DFT results

r²SCAN predicts that LaIr2Al2 (space group P4/nmm) has a states at the Fermi level of 0.41 per eV per atom.